AlClI2 adsorbate on the Al/Ni-terminated NiAl(110) facet by detailed balance with unit sticking on rev-vdW-DF2 (remark: this method missed its lab check on binding energies; a pose with a barely broken bond is lower; some starts fell apart, so it may be short-lived) → log10 of the desorption rate constant in s⁻¹ (200 °C) -2.8, log10 of the desorption rate constant in s⁻¹ (300 °C) 0.6, log10 of the desorption rate constant in s⁻¹ (400 °C) 3.0